| Crystal | Symmetry | Case | Theory | Remark | Result |
|---|---|---|---|---|---|
| Sc3Rh2 | - | (0001)-cut slab, ~11 Å thick, outermost Sc replaced by Lu | PBEsol | - | near-Fermi-level density of states (DOS, window half-width ≈ 0.2 eV) 0.726 states/eV per atom |
| Ti3PN(110) surface | Cmcm | 6.0 Å thick film | HSE06 | - | near-Fermi-level density of states (DOS, window half-width ≈ 0.2 eV) 0.528 states/eV per atom |
| Ta2Au(100) surface | Fmmm | 9.1 Å thick film | LDA | - | near-Fermi-level density of states (DOS, window half-width ≈ 0.2 eV) 0.993 states/eV per atom |
| MoPd2Si3(110) surface | Pmc2_1 | 9.6 Å thick film | vdW-DF2 | - | near-Fermi-level density of states (DOS, window half-width ≈ 0.2 eV) 0.432 states/eV per atom |
| Ba2LaAu | P4mm | - | HSEsol+SOC | - | near-Fermi-level density of states (DOS, window half-width ≈ 0.2 eV) 1.105 states/eV per atom; ⟨v_F⟩ 3.057 10⁵ m/s |
| Co | - | (0001)-cut slab, ~10 Å thick | MS1 | - | near-Fermi-level density of states (DOS, window half-width ≈ 0.2 eV) 0.730 states/eV per atom; spin polarisation in the vicinity of the Fermi level -60.70 %; largest local magnetic moment (spin contribution) 1.818 μ_B |
| BaPt4Si4 | I4/m | (100) surface, 4.2 Å film | r2SCAN | doubtful | near-Fermi-level density of states (DOS, window half-width ≈ 0.2 eV) 0.395 states/eV per atom |
| Sc3RhGaAl2Sn2 | - | (010)-cut slab, ~12 Å thick ({10-10} of the parent hexagonal lattice) | r2SCAN | - | near-Fermi-level density of states (DOS, window half-width ≈ 0.2 eV) 0.478 states/eV per atom |
| Rh2Zn4GeSi(11-20) surface | P-6m2 | 4.1 Å thick film | r²SCAN+SOC | - | near-Fermi-level density of states (DOS, window half-width ≈ 0.2 eV) 0.604 states/eV per atom |
| O3-CoO2 | - | 2D sheet, layer count 1 | PBEsol+SOC | - | near-Fermi-level density of states (DOS, window half-width ≈ 0.2 eV) 0.718 states/eV per atom; largest local magnetic moment (spin contribution) 0.764 μ_B; largest magnitude of the atomic orbital moment μ_L 0.052 μ_B |
| ZrS | P4/nmm | - | PBEsol | - | near-Fermi-level density of states (DOS, window half-width ≈ 0.2 eV) 0.588 states/eV per atom; ⟨v_F⟩ 5.707 10⁵ m/s |
| La6CO5(010) surface | C2/m | 16.4 Å thick film | PBEsol | - | near-Fermi-level density of states (DOS, window half-width ≈ 0.2 eV) 0.483 states/eV per atom |
| WIr2Al(110) surface | P4/mmm | 6.0 Å thick film | r²SCAN+SOC | - | near-Fermi-level density of states (DOS, window half-width ≈ 0.2 eV) 0.651 states/eV per atom |
| AuSn5Sb4 | I4/mmm | (100) surface, 8.5 Å film | r²SCAN+SOC | doubtful | near-Fermi-level density of states (DOS, window half-width ≈ 0.2 eV) 0.438 states/eV per atom |
| Mg6Sn5Bi(001) surface | Immm | 14.5 Å thick film | PBEsol | - | near-Fermi-level density of states (DOS, window half-width ≈ 0.2 eV) 0.440 states/eV per atom |
| MnAl3(100) surface | P4_2/mnm | 6.2 Å thick film | r2SCAN | - | near-Fermi-level density of states (DOS, window half-width ≈ 0.2 eV) 0.444 states/eV per atom; spin polarisation in the vicinity of the Fermi level 15.81 %; largest local magnetic moment (spin contribution) 4.052 μ_B |
| Ti4CoSn | P4/mcc | (101) surface, 8.0 Å film | r²SCAN+rVV10 | - | near-Fermi-level density of states (DOS, window half-width ≈ 0.2 eV) 1.116 states/eV per atom |
| Mg4ZnGa | P4/mmm | (110) surface, 11.5 Å film | HSE06 | doubtful | near-Fermi-level density of states (DOS, window half-width ≈ 0.2 eV) 0.374 states/eV per atom |
| FeCuO | P4/nmm | - | rVV10+SOC | not the ground state | near-Fermi-level density of states (DOS, window half-width ≈ 0.2 eV) 0.742 states/eV per atom; largest local magnetic moment (spin contribution) 3.147 μ_B; largest magnitude of the atomic orbital moment μ_L 0.042 μ_B |
| MgIn2As2 | P63/mmc | (0001) surface, 8.6 Å film | HSE12s | - | near-Fermi-level density of states (DOS, window half-width ≈ 0.2 eV) 0.648 states/eV per atom |
| CaAu2In | P63/mmc | (10-10) surface, 12.2 Å film | r²SCAN+SOC | - | near-Fermi-level density of states (DOS, window half-width ≈ 0.2 eV) 0.468 states/eV per atom |
| TiVCrMn | P4mm | (110) surface, 8.2 Å film | HSE06 | doubtful: a missing or small moment may come from starting with too little spin, or none | near-Fermi-level density of states (DOS, window half-width ≈ 0.2 eV) 0.773 states/eV per atom |
| Ti2SbTe2 | R-3m | - | HSEsol | - | near-Fermi-level density of states (DOS, window half-width ≈ 0.2 eV) 0.441 states/eV per atom |
| AgIn4(001) surface | I4/m | 9.8 Å thick film | HISS | doubtful: the cells may differ in a second way, such as a distortion that only some of them made, so their differences needn't come from the stated change | near-Fermi-level density of states (DOS, window half-width ≈ 0.2 eV) 0.332 states/eV per atom |
| CaAuInGa(110) surface | C2/m | 8.2 Å thick film | LDA | doubtful | near-Fermi-level density of states (DOS, window half-width ≈ 0.2 eV) 0.468 states/eV per atom |
| TiCo2Sn(110) surface | P4/mmm | 4.3 Å thick film | PBEsol | doubtful | near-Fermi-level density of states (DOS, window half-width ≈ 0.2 eV) 0.785 states/eV per atom |
| Co2Ni3(110) surface | I4/mmm | 6.9 Å thick film | r2SCAN | - | near-Fermi-level density of states (DOS, window half-width ≈ 0.2 eV) 0.944 states/eV per atom; spin polarisation in the vicinity of the Fermi level -68.67 %; largest local magnetic moment (spin contribution) 2.081 μ_B |
| MgRuGa | Amm2 | (100) surface, 10.5 Å film | HISS | - | near-Fermi-level density of states (DOS, window half-width ≈ 0.2 eV) 0.297 states/eV per atom |
| SrNi2Ga2 | I4/mmm | (100) surface, 12.4 Å film | N12 | - | near-Fermi-level density of states (DOS, window half-width ≈ 0.2 eV) 0.614 states/eV per atom |
| BaMg2Au(001) surface | Cmcm | 4.2 Å thick film | BEEF-vdW | - | near-Fermi-level density of states (DOS, window half-width ≈ 0.2 eV) 0.952 states/eV per atom |
| Sc5Ir4Pd(110) surface | P4/mmm | 4.5 Å thick film | r2SCAN | doubtful | near-Fermi-level density of states (DOS, window half-width ≈ 0.2 eV) 0.555 states/eV per atom |
| VPd5Cu4(110) surface | P4/mmm | 8.5 Å thick film | HSE06 | - | near-Fermi-level density of states (DOS, window half-width ≈ 0.2 eV) 0.227 states/eV per atom; spin polarisation in the vicinity of the Fermi level 8.93 %; largest local magnetic moment (spin contribution) 2.480 μ_B |